DFT results

| Crystal | Case | Functional | Remark | Result |
|---|---|---|---|---|
| pristine Cu(111) | surface Cu atom (bonded to 9 Cu, and to Cl of the adsorbate; level with the adsorbate-free surface's top heavy atom; one of 9 alike) beside reacted BiCl3 (split into Bi (on Cu) and 3 × Cl (on Cu)), coverage = 1.14/nm2 | PBEsol ΔSCF on r²SCAN+rVV10 geometries | its lab check passed, but had no case like this; other products may be lower | Cu 2p3/2 binding energy (referenced to the Fermi level, calibrated to one measured line) 932.64 eV; E_B(Cu 2p3/2) − E_B(substrate Cu 2p3/2) -0.17 eV |
| bare, unpassivated (111) Cu₂O | surface Cu atom (bonded to O; 1.0 Å below the adsorbate-free surface's top heavy atom; one of 3 alike) beside reacted SiH2(NHtBu)2 (split into C8H21N2Si (on Cu and O) and OH (with O from the slab, with no bond to the surface)), coverage = 0.81/nm2 | PBEsol ΔSCF on r²SCAN+rVV10 geometries | its lab check passed, but had no case like this; another termination may be more stable; the surface is metastable, as it has a lower form; includes a rearrangement of the slab; its calibration, in a metal, may not carry over; other products may be lower; less sure for a transition metal in a compound | BE(Cu 2p3/2) relative to E_vac of the surface prior to adsorption (single-line experimental calibration) 937.51 eV |